Q: What does r²SCAN give for polar orthorhombic Hf0.5Zr0.5O2 (space group Pca2_1) with 12.5% of the cations replaced by Nb and 6.25% of the anions replaced by N (stress-free, Hf14Zr14Nb4O60N4 SQS supercell, one configuration) (remark: not checked against measurements)?
A: The B_VRH is 209 GPa and the VRH shear modulus is 111 GPa.